SevenNet-0 (machine-learned potential) run on orthorhombic Pb3TeO4I2 (space group #38) finished: lowest optical phonon frequency at Γ (imaginary shown as negative) = 37.81 cm⁻¹
EV93 run on Cu2HgGeS3Se (space group Cm) finished: effective mass of electrons = 0.09 m₀
r2SCAN meta-GGA run on rhombohedral Ta2MoN3 (space group #155), uniaxial strain ∥ [0001]: +1% finished: lowest optical phonon frequency at Γ (imaginary shown as negative) = 193.4 cm⁻¹
PET-OMAD-S (machine-learned potential) run on tetragonal LaZnGa (space group #129) finished: formation energy per atom = -0.5 eV/atom
DFT (PBEsol) run on monoclinic Be2Si2P3As (space group #5) finished: effective mass of electrons = 0.32 m₀
HISS run on rhombohedral Na2MnSnI6 (space group #146) finished: effective mass of electrons = 0.63 m₀
PET-OMAD-S (machine-learned potential) run on trigonal B6Sb5P (space group #157), +3% shear, axes [11-20] and [0001] finished: strain energy per atom = 3.035 meV atom⁻¹, shear stress = 2.037 GPa
HISS run on Pb6SnTe7 (space group R-3m) finished: computed energy band gap = 1.1 eV
rev-vdW-DF2 run on hexagonal ScMnPb (space group #194) finished: density of states within about 0.2 eV of the Fermi energy = 0.971 states/eV per atom, spin polarization near E_F = -55.67 %, maximum atom-resolved spin moment = 3.226 μ_B
r2SCAN+D3(BJ) run on orthorhombic Ta2O5 (space group #65), +4.5% shear, axes [001] and [100] finished: strain energy per atom = 5.846 meV atom⁻¹, shear stress = 3.035 GPa
HSE06 hybrid DFT run on tetragonal CaMg2H6 (space group #123), +0.8% equibiaxial strain in (110) finished: computed smallest direct gap = 3.464 eV
r2SCAN meta-GGA run on orthorhombic IrAl7 (space group #65) finished: λ_ep = 0.477, electron MFP at room temperature = 8.982 nm
PET-OMAD-S (machine-learned potential) run on In4PAs2Sb (space group I-4) finished: formation energy per atom = -0.2 eV/atom
PBEsol+SOC run on tetragonal LuRuIrGa2 (space group #119) finished: density of states within about 0.2 eV of the Fermi energy = 0.370 states/eV per atom
OFR2 run on orthorhombic Sc4As3Se (space group #65) finished: computed energy band gap = 0.0 eV
DFT (PBEsol) run on hexagonal Hf4AsGeN2 (space group #187) finished: lowest optical phonon frequency at Γ (imaginary shown as negative) = 74.12 cm⁻¹, 300 K lattice-scattering resistivity in the basal plane = 15.14 uOhm cm, c-axis resistivity due to electron-phonon scattering at room temperature = 31.59 uOhm cm, λ_ep = 0.361, electron MFP at room temperature = 9.699 nm